Simulation summary

| crystal | symmetry | case | theory | remark | result |
|---|---|---|---|---|---|
| zinc blende boron nitride | - | magnesium at an interstitial site, defect charge +2, conc. 1E20 cm-3, temp. 300 K, relaxation-time approx., w/o free-carrier scattering | PBEsol (partly with r2SCAN force constants) + T-matrix and Boltzmann transport | the same calculation in r2SCAN missed its lab check on dopants that give free carriers; the defect's scattering is probably a little low; from a small supercell, whose images affect the defect strongly | frequency up to which the spectral thermal conductivity integrates to 50% of κ_lat 5.1 THz; phonon mean free path at 50% cumulative thermal conductivity 740 nm |
| alpha-gallium(III) oxide | R-3c, rhombohedral | antimony on the gallium site, defect charge +2, conc. 1E20 cm-3, temp. 300 K, relaxation-time approx., w/o free-carrier scattering | HSE06 (partly with r2SCAN force constants) + T-matrix and Boltzmann transport | the same calculation in r2SCAN missed its lab check on dopants that give free carriers; the defect's scattering is probably a little low | frequency up to which the spectral thermal conductivity integrates to 50% of κ_lat 2.5 THz; phonon mean free path at 50% cumulative thermal conductivity 60 nm |
| zinc blende silicon carbide | - | hydrogen on the carbon site, charge state +1, off-site H (interstitial–vacancy-like), free-carrier scattering neglected, defect concentration 1×10²⁰ cm⁻³, 300 K, RTA | r2SCAN + T-matrix and Boltzmann transport | this method missed its lab check on dopants that give free carriers; the defect's scattering is probably a little low; may not be converged in the phonon mesh | frequency up to which the spectral thermal conductivity integrates to 50% of κ_lat 1.9 THz; phonon mean free path at 50% cumulative thermal conductivity 2800 nm |
| zinc blende GeSi | - | ruthenium on the germanium site, ordered structure, neutral defects at 1 × 10²⁰ cm⁻³, 300 K, RTA | PBEsol (partly with r2SCAN force constants) + T-matrix and Boltzmann transport | the same calculation in r2SCAN missed its lab check; from a small supercell, whose images affect the defect strongly; the real, disordered material conducts heat much less well | frequency up to which the spectral thermal conductivity integrates to 50% of κ_lat 1.6 THz; phonon mean free path at 50% cumulative thermal conductivity 940 nm |
| wurtzite AlN | P63mc | Gd on Al's site, neutral, 1e20 defects/cm³, 300 K, relaxation-time approximation | r2SCAN + T-matrix and Boltzmann transport | this method missed its lab check | frequency up to which the spectral thermal conductivity integrates to 50% of κ_lat 7.0 THz; phonon mean free path at 50% cumulative thermal conductivity 47 nm |
| rutile tin dioxide | P4_2/mnm, tetragonal | calcium on the tin site, defect charge -2, conc. 1E20 cm-3, temp. 300 K, relaxation-time approx., w/o free-carrier scattering | r2SCAN + T-matrix and Boltzmann transport | this method missed its lab check on dopants that give free carriers; the defect's scattering is probably a little low | frequency up to which the spectral thermal conductivity integrates to 50% of κ_lat 2.7 THz; phonon mean free path at 50% cumulative thermal conductivity 86 nm |
| c-indium(III) oxide | - | vacancy on the In sublattice, 1 × 10²⁰ cm⁻³ defects in the -3 charge state on S6 indium sites, relaxation time approximation at 300 K, excluding phonon scattering by free carriers | HSE06 (partly with r2SCAN force constants) + T-matrix and Boltzmann transport | the same calculation in r2SCAN missed its lab check on dopants that give free carriers; the defect's scattering is probably a little low; a lower structure may have been missed; this charge state may not be the stable one | frequency up to which the spectral thermal conductivity integrates to 50% of κ_lat 1.2 THz; phonon mean free path at 50% cumulative thermal conductivity 140 nm |
| diamond (carbon) | - | chromium at a substitutional site, charge q = 0, 2S = 2, n_def = 1×10²⁰ cm⁻³, T = 300 K, BTE-RTA | HSE06 (partly with r2SCAN force constants) + T-matrix and Boltzmann transport | the same calculation in r2SCAN missed its lab check; leaves out scattering by the defect's spin or reorientation; from a small supercell, whose images affect the defect strongly | frequency up to which the spectral thermal conductivity integrates to 50% of κ_lat 5.5 THz; phonon mean free path at 50% cumulative thermal conductivity 650 nm |
| diamond cubic Si | Fd-3m | O on Si's site, neutral, O relaxed off the site, like an interstitial beside a vacancy, 1e20 defects/cm³, 300 K, relaxation-time approximation | PBEsol (partly with r2SCAN force constants) + T-matrix and Boltzmann transport | the same calculation in r2SCAN missed its lab check; from a small supercell, whose images affect the defect strongly | frequency up to which the spectral thermal conductivity integrates to 50% of κ_lat 1.2 THz; phonon mean free path at 50% cumulative thermal conductivity 690 nm |
| diamond-cubic Ge | Fd-3m | Au on Ge's site, charge -1, no free-carrier scattering, 1e20 defects/cm³, 300 K, relaxation-time approximation | HSE06 (partly with r2SCAN force constants) + T-matrix and Boltzmann transport | the same calculation in r2SCAN missed its lab check on dopants that give free carriers; rough, as its electronic state depends on the k-points; the force constants are rough | frequency up to which the spectral thermal conductivity integrates to 50% of κ_lat 0.96 THz; phonon mean free path at 50% cumulative thermal conductivity 240 nm |
| magnesium oxide (MgO) | - | potassium on the magnesium site, defect charge -1, conc. 1E20 cm-3, temp. 300 K, relaxation-time approx., w/o free-carrier scattering | PBEsol (partly with r2SCAN force constants) + T-matrix and Boltzmann transport | the same calculation in r2SCAN missed its lab check on dopants that give free carriers; the defect's scattering is probably a little low | frequency up to which the spectral thermal conductivity integrates to 50% of κ_lat 5.7 THz; phonon mean free path at 50% cumulative thermal conductivity 34 nm |
| cubic boron phosphide | - | nitrogen at an interstitial site, defect charge +1, conc. 1E20 cm-3, temp. 300 K, relaxation-time approx., w/o free-carrier scattering | HSE06 (partly with r2SCAN force constants) + T-matrix and Boltzmann transport | the same calculation in r2SCAN missed its lab check on dopants that give free carriers; from a small supercell, whose images affect the defect strongly | frequency up to which the spectral thermal conductivity integrates to 50% of κ_lat 3.2 THz; phonon mean free path at 50% cumulative thermal conductivity 830 nm |
| aluminum antimonide (AlSb) | - | vacancy on the Sb sublattice, defect charge +3, conc. 1E20 cm-3, temp. 300 K, relaxation-time approx., w/o free-carrier scattering | r2SCAN + T-matrix and Boltzmann transport | this method missed its lab check on dopants that give free carriers; the defect's scattering is probably a little low; a lower structure may have been missed; this charge state may not be the stable one | frequency up to which the spectral thermal conductivity integrates to 50% of κ_lat 0.83 THz; phonon mean free path at 50% cumulative thermal conductivity 360 nm |
| wurtzite ZnO | P63mc | As on O's site, neutral, 1 unpaired electron, 1e20 defects/cm³, 300 K, relaxation-time approximation | HSE06 (partly with r2SCAN force constants) + T-matrix and Boltzmann transport | the same calculation in r2SCAN missed its lab check; leaves out scattering by the defect's spin or reorientation | frequency up to which the spectral thermal conductivity integrates to 50% of κ_lat 2.6 THz; phonon mean free path at 50% cumulative thermal conductivity 51 nm |
| zinc selenide (ZnSe) | - | relaxation time approximation (RTA), T = 300 K | r2SCAN + Boltzmann transport (3- and 4-phonon and isotope scattering) | - | frequency up to which the spectral thermal conductivity integrates to 10% of κ_lat 0.46 THz; frequency up to which the spectral thermal conductivity integrates to 50% of κ_lat 1.5 THz; frequency up to which the spectral thermal conductivity integrates to 90% of κ_lat 3.1 THz |
| indium arsenide (InAs) | - | zinc on the indium site, defect charge -1, conc. 1E20 cm-3, temp. 300 K, relaxation-time approx., w/o free-carrier scattering | r2SCAN + T-matrix and Boltzmann transport | this method missed its lab check on dopants that give free carriers; the defect's scattering is probably a little low; the change in the bonds probably reaches beyond the atoms calculated; the host's gap nearly or wholly closes in this functional | frequency up to which the spectral thermal conductivity integrates to 50% of κ_lat 1.1 THz; phonon mean free path at 50% cumulative thermal conductivity 400 nm |
| wurtzite InN | P63mc | P on In's site, charge +2, no free-carrier scattering, 1e20 defects/cm³, 300 K, relaxation-time approximation | PBEsol (partly with r2SCAN force constants) + T-matrix and Boltzmann transport | the same calculation in r2SCAN missed its lab check on dopants that give free carriers; the defect's scattering is probably a little low; the host's gap nearly or wholly closes in this functional | frequency up to which the spectral thermal conductivity integrates to 50% of κ_lat 1.5 THz; phonon mean free path at 50% cumulative thermal conductivity 460 nm |
| aluminum arsenide (AlAs) | - | hydrogen at an interstitial site, defect charge -1, conc. 1E20 cm-3, temp. 300 K, relaxation-time approx., w/o free-carrier scattering | HSE06 (partly with r2SCAN force constants) + T-matrix and Boltzmann transport | the same calculation in r2SCAN missed its lab check on dopants that give free carriers; the defect's scattering is probably a little low | frequency up to which the spectral thermal conductivity integrates to 50% of κ_lat 1.6 THz; phonon mean free path at 50% cumulative thermal conductivity 410 nm |
| wurtzite GaN | P63mc | interstitial O, charge -2, no free-carrier scattering, 1e20 defects/cm³, 300 K, relaxation-time approximation | r2SCAN + T-matrix and Boltzmann transport | this method missed its lab check on dopants that give free carriers; the defect's scattering is probably a little low | frequency up to which the spectral thermal conductivity integrates to 50% of κ_lat 2.0 THz; phonon mean free path at 50% cumulative thermal conductivity 770 nm |
| gallium arsenide (GaAs) | - | calcium on the gallium site, defect charge -1, conc. 1E20 cm-3, temp. 300 K, relaxation-time approx., w/o free-carrier scattering | PBEsol (partly with r2SCAN force constants) + T-matrix and Boltzmann transport | the same calculation in r2SCAN missed its lab check on dopants that give free carriers; the defect's scattering is probably a little low; from a small supercell, whose images affect the defect strongly | frequency up to which the spectral thermal conductivity integrates to 50% of κ_lat 2.0 THz; phonon mean free path at 50% cumulative thermal conductivity 79 nm |
| α-aluminum oxide | - | tin on the aluminum site, defect charge +1, conc. 1E20 cm-3, temp. 300 K, relaxation-time approx., w/o free-carrier scattering | r2SCAN + T-matrix and Boltzmann transport | this method missed its lab check on dopants that give free carriers; the defect's scattering is probably a little low | frequency up to which the spectral thermal conductivity integrates to 50% of κ_lat 4.2 THz; phonon mean free path at 50% cumulative thermal conductivity 40 nm |
| indium phosphide (InP) | - | sodium on the indium site, defect charge -2, conc. 1E20 cm-3, temp. 300 K, relaxation-time approx., w/o free-carrier scattering | r2SCAN + T-matrix and Boltzmann transport | this method missed its lab check on dopants that give free carriers; the defect's scattering is probably a little low | frequency up to which the spectral thermal conductivity integrates to 50% of κ_lat 0.89 THz; phonon mean free path at 50% cumulative thermal conductivity 450 nm |
| zinc-blende AlP | F-43m | Zn on Al's site, charge -1, no free-carrier scattering, 1e20 defects/cm³, 300 K, relaxation-time approximation | r2SCAN + T-matrix and Boltzmann transport | this method missed its lab check on dopants that give free carriers; the defect's scattering is probably a little low | frequency up to which the spectral thermal conductivity integrates to 50% of κ_lat 2.4 THz; phonon mean free path at 50% cumulative thermal conductivity 140 nm |
| β-Si3N4 | P63/m | Y on Si's site, charge -1, no free-carrier scattering, 1e20 defects/cm³, 300 K, relaxation-time approximation | PBEsol (partly with r2SCAN force constants) + T-matrix and Boltzmann transport | the same calculation in r2SCAN missed its lab check on dopants that give free carriers; the defect's scattering is probably a little low; this method makes the pure crystal's conductivity far too high | frequency up to which the spectral thermal conductivity integrates to 50% of κ_lat 4.7 THz; phonon mean free path at 50% cumulative thermal conductivity 38 nm |
| ZnInGaO4 | R3m | Nb on In's site, ordered model, charge +2, no free-carrier scattering, 1e20 defects/cm³, 300 K, relaxation-time approximation | HSE06 (partly with r2SCAN force constants) + T-matrix and Boltzmann transport | the same calculation in r2SCAN missed its lab check on dopants that give free carriers; the defect's scattering is probably a little low; the change in the bonds probably reaches beyond the atoms calculated; the real, disordered material conducts heat much less well | frequency up to which the spectral thermal conductivity integrates to 50% of κ_lat 1.4 THz; phonon mean free path at 50% cumulative thermal conductivity 210 nm |